Simulation summary

crystal  symmetry  system  method  remark  result
SrAl2ZrO6  R32  -  SevenNet-l3i5+D3(BJ) (machine-learned potential)  -  average volume per atom 10.2 Å^3/atom
Sr₃CaO₄  #65  -  DFT (r2SCAN)  -  E_f -3.05 eV atom⁻¹
NaMnPO₅  #2  shear strain of +4.5% between the [001] and [010] directions  DFT (r2SCAN)  doubtful  hole eff. mass (directional harmonic avg.) 1.938 m_0
Sr2NiF6  P-3m1  -  DFT (PBEsol)  -  average volume per atom 12.4 Å^3/atom
GeSc2S2Te2  Pmm2  -  TM  -  density of states N(E) averaged over approximately E_F ± 0.4 eV 0.096 states/eV per atom
Si₃GeSn₂  #156  -  LAK  -  density of states N(E) averaged over approximately E_F ± 0.4 eV 0.134 states/eV per atom
CaLaPd₂Si₄  #38  -  DFT (PBEsol)  -  lowest optical phonon frequency at Γ (imaginary shown as negative) 77.24 cm⁻¹
Sn₄Ge₄SeSTe₆  #6  (001) in-plane biaxial strain of +2%  PBE0  -  calculated E_g (direct) 1.173 eV
magnesium boronitride  #123  uniaxial strain ε = +1.5% along [001]  DFT (r2SCAN)  -  total energy per atom referenced to zero strain 1.888 meV per atom; σ (uniaxial, tension positive) 3.960 GPa
Mg5SSeTe3  R3m  -1.2% uniaxial strain along [1-100]  MACE-MPA-0+D3(BJ) (machine-learned potential)  -  total energy per atom referenced to zero strain 0.553 meV per atom; σ (uniaxial, tension positive) -0.493 GPa
AlB4N5  I-4  -  DD-r2SCANH  -  calculated band gap 6.09 eV
Lu3ScSb4  Pm-3m  +3% uniaxial strain along [111]  r2SCAN+rVV10  doubtful  total energy per atom referenced to zero strain 3.781 meV per atom
Hf₂GeSiO₈  #82  -  DFT (r2SCAN)  doubtful: the result may have an error that comes from the set-up or the analysis  mean first-shell distance ⟨R⟩ for the Hf site 2.151 angstrom
cobalt(II) metaphosphate  #162  lattice parameters set to CoAs₂O₆ values  DFT (PBEsol)  -  magnetic moment per atom 0.33 μB per atom
CeNiAl  P-62m  on the lattice of CeNiCd  AM05  doubtful: the average over energy may be far from the value at the Fermi level itself, and can even change the other way  density of states N(E) averaged over approximately E_F ± 0.2 eV 2.605 states/eV per atom
CoNiInSb  #51  -  DFT (LDA)  -  magnetic moment per atom 0.06 μB per atom
CsKTl2Se4  I422  I422 order with 100% unlike pairs  DFT (PBEsol)  -  average volume per atom 30.8 Å^3/atom
CsK₂AsO₄  #121  uniaxial strain ε = +0.5% along [110]  Hartree-Fock  -  calculated band gap 13.32 eV
HfZr₂TiO₈  #21  (010) in-plane biaxial strain of +1.5%  DFT (PBEsol)  -  lowest optical phonon frequency at Γ (imaginary shown as negative) 109.2 cm⁻¹; mean high-frequency relative permittivity 4.903; long-wavelength refractive index n_∞ averaged over polarisation directions 2.214
Ba3SrAu2O  C2/m  -  DFT (r2SCAN)  -  average volume per atom 32.1 Å^3/atom
RePd₅  #65  -  hybrid DFT (HSE06)  -  density of states N(E) averaged over approximately E_F ± 0.2 eV 0.620 states/eV per atom
WTaMoNi₅  #8  -  DFT (PBEsol)  -  density of states N(E) averaged over approximately E_F ± 0.2 eV 1.081 states/eV per atom
W₃ZrS₆Te₂  #44  uniaxial strain ε = +1% along [001]  r2SCAN+rVV10  -  calculated band gap 0.00 eV
CaSeF  #12  -  DFT (PBEsol)  -  lowest optical phonon frequency at Γ (imaginary shown as negative) -32.05 cm⁻¹; mean high-frequency relative permittivity 4.084; long-wavelength refractive index n_∞ averaged over polarisation directions 2.021